{"compound": "RbK2V3Cl18", "space_group": "Imm2", "method": "WC", "remark": "doubtful: it includes the strain energy of another functional's geometry", "energy of mixing from KVCl6 and RbVCl6 in the F-43m structure [meV/atom]": -0.009}